Formula, Space group, Functional, Result
Ca3Ga2Ge2, #71, r²SCAN, unscreened plasma energy of free electrons 2.73 eV; least unscreened plasma energy over polarisations 1.25 eV; lowest plasmon 0.74 eV; interband onset 0.70 eV; width of clear window above plasmon 0.00 eV; sunlight absorbed by an opaque piece 57 %
C10H9BrClNO2, P21, r2SCAN+rVV10, hole mass (at 8° from a) 7.9 m_e; hole mass (along b) 8.0 m_e; hole mass (at 8° from the normal to the ab plane) 28 m_e
MgMoRh6, P4/mmm, r²SCAN, quadrupole coupling size (Mo) 0.148 MHz; highest NQR line (Mo) 0.044 MHz
C15H12BrClN2O3, #9, r2SCAN+rVV10 shifted to the HSE06 gap, refractive index at long wavelengths 1.88; electronic permittivity 3.55; refractive index at 589 nm 1.98; birefringence at long wavelengths 0.520; birefringence at 589 nm 0.656; Abbe number 9.5